DFT results

## Au (gold) (P4132, cubic)
DFT-r2SCAN results
magnetic moment: 0.00 μB per atom

## VO2F (vanadium dioxide fluoride) (P21/c, monoclinic)
r2SCAN+rVV10 results
magnetic moment: 0.00 μB per atom